Computed values

Crystal; System; Functional; Remark; Reaction enthalpy at 298 K [kJ/mol]; Gibbs energy of reaction at 100 °C and 1 bar [kJ/mol]; Gibbs energy of reaction at 200 °C and 1 bar [kJ/mol]; Gibbs energy of reaction at 300 °C and 1 bar [kJ/mol]; Gibbs energy of reaction at 400 °C and 1 bar [kJ/mol]
gas-phase reaction Al(CH3CH(CH3)O)(CH3)2 + cyclo[NHSiH2NHSiH2] → Al(cyclo[NSiH2NHSiH2])(CH3)2 + CH3CH(CH3)OH; "second reactant: a molecular model of a silazane ring of two Si; surface modeled: silicon nitride"; ωB97M-V//ωB97X-D3(BJ); "not checked against measurements; a structure keeps a stray imaginary mode"; 24.3; 25.7; 26.2; 26.7; 27.3